{"formula": "a-Ta₂O₅ (4.7 OH/nm²)", "case": "C atom (in C7H12NOZr; bonded to 3 H and N; one of 2 alike) of the adsorbed product of the step O-Zr(C5H5)(NMe2)2* + H2O → O-Zr(C5H5)(NMe2)(OH)* + HNMe2 (earlier: ZrCp(NMe2)3 binds at O-H and loses NMe2 as HNMe2), surface concentration Γ = 0.79 nm⁻²", "xc": "r2SCAN on r2SCAN+rVV10 geometries", "remark": "one small patch, and a learned potential made the glass; the surface is metastable, as it has a lower form; the product may have lower forms", "C Bader charge (ground state) [e]": 0.47, "C Bader charge (core-hole state, incl. hole charge) [e]": -0.72, "Bader electron gain ΔN of the adsorbate in response to core ionization (overestimates the transferred charge)": 0.10}
{"formula": "CH₃CH₂I* decomposition to CH₃CHI* + H* over Mo(110) in the presence of coadsorbed ethylcyclopentadienyl (EtCp) at 2.3 nm⁻²", "case": "surface cell area 1.75 nm²", "xc": "r2SCAN+rVV10//rev-vdW-DF2", "remark": "the same calculation in rev-vdW-DF2 missed its lab check on clean surfaces' barriers; any barrier to entering the layer is left out; a reactant or product has no intact minimum; further bonds break past the saddle", "E_a,app (from the gas-phase reactant) [eV]": 0.13}
{"formula": "interstitial H near the Al₂O₃/As-terminated GaAs(001) interface", "case": "7.3 Å into the GaAs from interface 2, the lower As-terminated (001) face of GaAs against Al2O3, bonded to 1 As + 1 Ga at charge +1, bonded to 1 Ga at charge -1", "xc": "DFT (r2SCAN)", "remark": "one site in one model; shallow levels aren't counted; its depth differs with its charge", "lowest-energy charge state with the Fermi level at the GaAs valence band edge [e]": 1, "lowest-energy charge state with the Fermi level at the GaAs CBM [e]": -1}
{"formula": "amorphous In-Ga-Zn oxide (In:Ga:Zn = 1:3:6)", "case": "O atom (bonded to 1 Ga and 2 Zn; 3.80 Å from the defect) at interstitial H (charge -1; as a hydroxyl; nearest metals Zn at 2.5 Å, Zn at 2.6 Å, In at 2.7 Å, In at 2.8 Å and In at 3.1 Å)", "xc": "HSE06 on r2SCAN geometries", "remark": "such values missed their lab check; a learned potential made the glass; metals trap two of the electrons, and in HSE06 such forms are almost never as stable as charge +1", "¹⁷O C_Q [MHz]": 4.86}
{"formula": "polar orthorhombic (Pca21) ZrO2 with Y on 3.12% of the cation sites, Gd on 3.12% of the cation sites and compensating vacancies on 1.56% of the O sites", "case": "stress-free, one quasi-random Zr30YGdO63 cell", "xc": "r2SCAN+rVV10", "effective coordination number of O": 3.4, "average bond distance of O to its bonded neighbors [Å]": 2.148}
{"formula": "densified a-SiO₂", "case": "reaction Si-O + HCl → Si-Cl + H-O of one molecule with one Si-O bond, single typical site: bond length 1.62 Å, Si under attack with 4 O neighbors, departing O with 2 Si neighbors and a bond angle of 139°", "xc": "r2SCAN on r2SCAN+rVV10 geometries", "remark": "the same calculation in r2SCAN+rVV10 missed its lab check on reaction energies; the glass is a bond-switching model; the attacked bond doesn't fully break", "ΔE_rxn (vs. free molecule + empty glass, negative = favourable) [eV]": 2.20}
{"formula": "gas-phase oxidative addition MoHCp(CO)2 + CH4 → MoH2(CH3)Cp(CO)2", "xc": "ωB97X-D3(BJ)", "remark": "the path may end in a higher isomer of the product", "internuclear distance R(C-H) of the ruptured bond in the reaction product [Å]": 3.61, "C–H Mayer bond order in the product (broken bond)": 0.00, "r(Mo–C) for the bond formed in the product [Å]": 2.25, "Mo–C Mayer bond order in the product (new bond)": 0.97, "r(Mo–H) for the bond formed in the product [Å]": 1.68, "Mo–H Mayer bond order in the product (new bond)": 0.78}
{"formula": "gas-phase dissociative electron attachment e⁻ + TiH(vinyl)3 → TiH(vinyl)2 + C2H3⁻", "xc": "ωB97M-V//ωB97X-D3(BJ)", "remark": "not checked against measurements; unsure, as CCSD(T) disagrees", "thermodynamic threshold (T = 0 K) [eV]": 1.92}
{"formula": "Si₃H₈(ads) → SiH₃SiH₂SiH₂(ads) + H(ads) on iPr-dad-precovered (0.6 nm⁻²) Co/Si-terminated CoSi(100)", "case": "1.56 nm² cell, iPr-dad: 1,4-diisopropyl-1,4-diazabutadiene", "xc": "harmonic transition-state theory on RPBE//rev-vdW-DF2", "decadic logarithm of the reactive sticking coefficient at 300 °C in the absence of blocking by the layer": 0.0}
{"formula": "a Si vacancy near the interface of HfO2/SiO2 on Si(110)", "case": "4.4 Å into the Si from interface 1, the upper (110) face of Si against SiO2, at a site bonded to 4 Si, Fermi level at the VBM of Si, against Si", "xc": "DFT (r2SCAN)", "remark": "one site in one model; not checked against measurements", "formation energy of the defect with charge q = +2 [eV]": 4.08, "formation energy of the defect with charge q = -1 [eV]": 4.09}
{"formula": "1L-PtSe₂ on polar 1L-CuBiP₂Se₆", "case": "√3×√3 PtSe₂ on the Cu side of the 1×1 polar layer, rotated 30°, polar layer strained to match and polarized toward the interface", "xc": "rev-vdW-DF2", "remark": "not checked against measurements", "valence band edge referenced to the upper vacuum level [eV]": -5.657, "conduction band minimum relative to the top vacuum level [eV]": -4.586}
{"formula": "rhombohedral Bi₂Te₃", "sg": "R-3m, #166", "case": "K interstitial (Kᵢ)", "xc": "r2SCAN+rVV10 with HSE06 band edges + a hydrogenic model with r2SCAN's band mass", "remark": "a lower state may be missing; spin-orbit coupling matters here, and is left out; this method missed its lab check", "E(+1/0) - E_VBM [eV]": 0.84, "E_CBM - E(+1/0) [eV]": 0.00}
{"formula": "isolated neutral Lu–Pb diatomic system", "case": "lowest-energy state found, zero impact parameter, as a function of c.m. collision energy", "xc": "scalar-relativistic r2SCAN", "remark": "not checked against measurements; lacks spin-orbit coupling, which matters here", "closest-approach distance at 1 eV [Å]": 2.189, "closest-approach distance at 3 eV [Å]": 2.071, "closest-approach distance at 10 eV [Å]": 1.841, "closest-approach distance at 30 eV [Å]": 1.580, "closest-approach distance at 100 eV [Å]": 1.281}
{"formula": "2H-AlN", "case": "O-Ti pair (O_{N}–Ti_{Al}), charge -1, spin 3/2, about C1 symmetry, nucleus: Al with 1 O at 1.80 Å and 3 N at 1.86 to 1.88 Å, 3.21 Å from the atom with the most spin", "xc": "r2SCAN on HSE06 geometries", "remark": "the isotropic part lacks core polarization", "²⁷Al isotropic hyperfine coupling constant [MHz]": 9.30, "²⁷Al anisotropic hyperfine constant b (A∥ = a + 2b) [MHz]": 0.57}
{"formula": "Ta monomer on bare GaN(10-10)", "xc": "r2SCAN+rVV10", "remark": "this method missed its lab check on barriers; the adatom is metastable, as it's lower once it enters or rearranges the surface; it may sink or react before it hops; assumes that the spin changes freely along the path", "minimum activation energy for surface diffusion by hopping [eV]": 1.820, "E_a for hopping along the second-fastest diffusion direction [eV]": 4.227}
{"formula": "Ti diffusion along the coincidence interface of Ru(0001) with Al-terminated α-Al2O3(0001)", "case": "matched at 3:1 surface cells, rotated by 30°, Al2O3 strained by -1.6% and -1.6%", "xc": "DFT (r2SCAN)", "remark": "this method missed its lab check; an idealized interface; the cell's two interfaces act on each other across the thin layer", "migration barrier of the Ti_Ru–V_Ru complex in the [2-1-10] direction [eV]": 2.06, "migration barrier of the Ti_Ru–V_Ru complex in the [01-10] direction [eV]": 2.06, "migration energy of the Ti interstitial or interstitialcy along [2-1-10] [eV]": 1.49, "migration energy of the Ti interstitial or interstitialcy along [01-10] [eV]": 1.49}